First-principles data

Calculations on CdPd5Au3In3Sn3 [Cm] (close pair) with MACE-MPA-0 (machine-learned potential) yield a pair binding energy (negative = bound) of -0.274 eV. Calculations on a 2D form of Br₂CrGaS₂ [No. 25] (2-layer) with GGA-PBEsol yield an ionization potential (IP) of 5.84 eV. Calculations on a neutral vacancy on the As sublattice (V_As) in AlAs [No. 119] (32-atom supercell at +1.5% (001) epitaxial strain) with DFT-LDA (remark: doubtful) yield a total spin moment per cell of 0.000 μB and a maximum local spin moment of 0.000 μB. Calculations on GeSi₁₀Sn [No. 8] with GW (G0W0 from PBE) yield a calculated band-gap energy of 0.91 eV.